DFT results

crystal & symmetry & system & method & remark & result & lab value \\
\hline
stannite CuZn2GaSe4 & I-42m & - & HSE06 & - & highest principal lattice thermal conductivity at room temperature from the Peierls–Boltzmann equation with the HSE06 hybrid functional 9.22 W/(m·K) & - \\
orthorhombic InCdAsS & Pmn2$_1$ & temperature: 300 & HSE06 & - & highest principal lattice thermal conductivity at room temperature from the Peierls–Boltzmann equation with the HSE06 hybrid functional 13.79 W/(m·K); κ$_L$,avg (300 K, isotopically pure, BTE, HSE06) 12.78 W/(m·K); fractional four-phonon scattering rate Γ$_4$/Γ$_{tot}$ of heat-carrying phonons at room temperature from the HSE06 Boltzmann transport equation (BTE) 20.2 %; mean free path above which phonons carry half of the heat at room temperature (Boltzmann transport, HSE06) 268.3 nm; κ$_{lat}$ (a axis, 300 K, HSE06 BTE) 13.79 W/(m·K); lattice thermal conductivity along the b axis at room temperature from the Boltzmann transport equation with HSE06 11.37 W/(m·K) & - \\
monoclinic Ga$_2$LiNaSi$_4$O$_{12}$ & C2 & - & HSE06 & - & highest principal lattice thermal conductivity at room temperature from the Peierls–Boltzmann equation with the HSE06 hybrid functional 4.41 W/(m·K) & - \\
orthorhombic BaCuAsO$_4$F & P2$_1$2$_1$2$_1$ & temperature: 300 & HSE06 & without scattering by spins & highest principal lattice thermal conductivity at room temperature from the Peierls–Boltzmann equation with the HSE06 hybrid functional 1.13 W/(m·K); κ$_L$,avg (300 K, isotopically pure, BTE, HSE06) 1.02 W/(m·K); κ$_{lat}$ (a axis, 300 K, HSE06 BTE) 0.79 W/(m·K); lattice thermal conductivity along the b axis at room temperature from the Boltzmann transport equation with HSE06 1.12 W/(m·K); component of the lattice thermal conductivity tensor along c at room temperature (DFT-HSE06, BTE) 1.13 W/(m·K) & - \\
calcite-type GaBO$_3$ & R$\bar{3}$c & - & HSE06 & - & highest principal lattice thermal conductivity at room temperature from the Peierls–Boltzmann equation with the HSE06 hybrid functional 15.87 W/(m·K); HSE06 isotope effect P = κ$_{pure}$/κ$_{nat}$ − 1 on the lattice thermal conductivity at room temperature 1.88 % & - \\
tetragonal Ga$_2$CuAsTe$_2$ & I$\bar{4}$m2 & temperature: 300 & HSE06 & - & highest principal lattice thermal conductivity at room temperature from the Peierls–Boltzmann equation with the HSE06 hybrid functional 13.83 W/(m·K); κ$_L$,avg (300 K, isotopically pure, BTE, HSE06) 12.08 W/(m·K); fractional four-phonon scattering rate Γ$_4$/Γ$_{tot}$ of heat-carrying phonons at room temperature from the HSE06 Boltzmann transport equation (BTE) 14.4 %; mean free path above which phonons carry half of the heat at room temperature (Boltzmann transport, HSE06) 109.4 nm; κ$_{lat}$ (a axis, 300 K, HSE06 BTE) 13.83 W/(m·K); lattice thermal conductivity along the b axis at room temperature from the Boltzmann transport equation with HSE06 13.83 W/(m·K) & - \\
tetragonal Cu$_3$GdBa$_2$O$_6$ & P4/mmm & temperature: 300 & HSE06 & without scattering by spins & highest principal lattice thermal conductivity at room temperature from the Peierls–Boltzmann equation with the HSE06 hybrid functional 4.65 W/(m·K); κ$_L$,avg (300 K, isotopically pure, BTE, HSE06) 3.75 W/(m·K); κ$_{lat}$ (a axis, 300 K, HSE06 BTE) 4.65 W/(m·K); lattice thermal conductivity along the b axis at room temperature from the Boltzmann transport equation with HSE06 4.65 W/(m·K); component of the lattice thermal conductivity tensor along c at room temperature (DFT-HSE06, BTE) 1.91 W/(m·K) & - \\
chalcopyrite MgSiAs2 & I-42d & temperature: 300 & HSE06 & - & highest principal lattice thermal conductivity at room temperature from the Peierls–Boltzmann equation with the HSE06 hybrid functional 20.07 W/(m·K); κ$_L$,avg (300 K, isotopically pure, BTE, HSE06) 20.25 W/(m·K); fractional four-phonon scattering rate Γ$_4$/Γ$_{tot}$ of heat-carrying phonons at room temperature from the HSE06 Boltzmann transport equation (BTE) 10.5 %; mean free path above which phonons carry half of the heat at room temperature (Boltzmann transport, HSE06) 228.6 nm; κ$_{lat}$ (a axis, 300 K, HSE06 BTE) 20.07 W/(m·K); lattice thermal conductivity along the b axis at room temperature from the Boltzmann transport equation with HSE06 20.07 W/(m·K) & - \\
orthorhombic TiCaO$_3$ & Pnma & temperature: 300 & HSE06 & - & highest principal lattice thermal conductivity at room temperature from the Peierls–Boltzmann equation with the HSE06 hybrid functional 3.20 W/(m·K); κ$_L$,avg (300 K, isotopically pure, BTE, HSE06) 3.03 W/(m·K); fractional four-phonon scattering rate Γ$_4$/Γ$_{tot}$ of heat-carrying phonons at room temperature from the HSE06 Boltzmann transport equation (BTE) 21.2 %; mean free path above which phonons carry half of the heat at room temperature (Boltzmann transport, HSE06) 1.2 nm; κ$_{lat}$ (a axis, 300 K, HSE06 BTE) 3.20 W/(m·K); lattice thermal conductivity along the b axis at room temperature from the Boltzmann transport equation with HSE06 2.89 W/(m·K) & thermal conductivity 0.0439 W/(cm K), or 4.39 W/(m K) (335.2 K) \\
tetragonal Al$_2$BeSiN$_4$ & I$\bar{4}$2m & - & HSE06 & - & highest principal lattice thermal conductivity at room temperature from the Peierls–Boltzmann equation with the HSE06 hybrid functional 126.63 W/(m·K) & - \\
monoclinic NbCl$_4$ & C2/m & temperature: 300 & HSE06+D3 & - & highest principal lattice thermal conductivity at room temperature from the Peierls–Boltzmann equation with the HSE06 hybrid functional 7.13 W/(m·K); κ$_L$,avg (300 K, isotopically pure, BTE, HSE06) 3.00 W/(m·K); fractional four-phonon scattering rate Γ$_4$/Γ$_{tot}$ of heat-carrying phonons at room temperature from the HSE06 Boltzmann transport equation (BTE) 18.8 %; mean free path above which phonons carry half of the heat at room temperature (Boltzmann transport, HSE06) 13.4 nm; κ$_{lat}$ (a axis, 300 K, HSE06 BTE) 0.87 W/(m·K); lattice thermal conductivity along the b axis at room temperature from the Boltzmann transport equation with HSE06 7.13 W/(m·K) & - \\
Zn2GaPN4 & I-4 & - & HSE06 & - & highest principal lattice thermal conductivity at room temperature from the Peierls–Boltzmann equation with the HSE06 hybrid functional 43.92 W/(m·K); HSE06 isotope effect P = κ$_{pure}$/κ$_{nat}$ − 1 on the lattice thermal conductivity at room temperature 6.7 % & - \\
HfZrO4 & P21/c & temperature: 300 & HSE06 & - & highest principal lattice thermal conductivity at room temperature from the Peierls–Boltzmann equation with the HSE06 hybrid functional 18.07 W/(m·K); κ$_L$,avg (300 K, isotopically pure, BTE, HSE06) 15.32 W/(m·K); fractional four-phonon scattering rate Γ$_4$/Γ$_{tot}$ of heat-carrying phonons at room temperature from the HSE06 Boltzmann transport equation (BTE) 5.3 %; mean free path above which phonons carry half of the heat at room temperature (Boltzmann transport, HSE06) 38.7 nm; κ$_{lat}$ (a axis, 300 K, HSE06 BTE) 14.66 W/(m·K); lattice thermal conductivity along the b axis at room temperature from the Boltzmann transport equation with HSE06 13.50 W/(m·K) & - \\
monoclinic ZnCu$_2$SiTeS$_3$ & Cm & temperature: 300 & HSE06 & - & highest principal lattice thermal conductivity at room temperature from the Peierls–Boltzmann equation with the HSE06 hybrid functional 5.31 W/(m·K); κ$_L$,avg (300 K, isotopically pure, BTE, HSE06) 4.75 W/(m·K); fractional four-phonon scattering rate Γ$_4$/Γ$_{tot}$ of heat-carrying phonons at room temperature from the HSE06 Boltzmann transport equation (BTE) 12.2 %; mean free path above which phonons carry half of the heat at room temperature (Boltzmann transport, HSE06) 118.9 nm; κ$_{lat}$ (a axis, 300 K, HSE06 BTE) 5.30 W/(m·K); lattice thermal conductivity along the b axis at room temperature from the Boltzmann transport equation with HSE06 4.25 W/(m·K) & - \\
rhombohedral Lu$_2$C$_3$N$_6$ & R$\bar{3}$c & temperature: 300 & HSE06 & - & highest principal lattice thermal conductivity at room temperature from the Peierls–Boltzmann equation with the HSE06 hybrid functional 5.39 W/(m·K); κ$_L$,avg (300 K, isotopically pure, BTE, HSE06) 3.93 W/(m·K); fractional four-phonon scattering rate Γ$_4$/Γ$_{tot}$ of heat-carrying phonons at room temperature from the HSE06 Boltzmann transport equation (BTE) 36.9 %; mean free path above which phonons carry half of the heat at room temperature (Boltzmann transport, HSE06) 23.3 nm; κ$_{lat}$ (a axis, 300 K, HSE06 BTE) 3.20 W/(m·K); lattice thermal conductivity along the b axis at room temperature from the Boltzmann transport equation with HSE06 3.20 W/(m·K) & - \\
monoclinic SnCdAg$_2$Se$_3$S & Pc & temperature: 300 & HSE06 & - & highest principal lattice thermal conductivity at room temperature from the Peierls–Boltzmann equation with the HSE06 hybrid functional 0.91 W/(m·K); κ$_L$,avg (300 K, isotopically pure, BTE, HSE06) 0.86 W/(m·K); fractional four-phonon scattering rate Γ$_4$/Γ$_{tot}$ of heat-carrying phonons at room temperature from the HSE06 Boltzmann transport equation (BTE) 26.0 %; mean free path above which phonons carry half of the heat at room temperature (Boltzmann transport, HSE06) 55.3 nm; κ$_{lat}$ (a axis, 300 K, HSE06 BTE) 0.81 W/(m·K); lattice thermal conductivity along the b axis at room temperature from the Boltzmann transport equation with HSE06 0.86 W/(m·K) & - \\